Calculated properties

GGA-PBE gives a (110) slab of iron (Fe) (about 14 Å thick) a calculated band gap of 0.00 eV.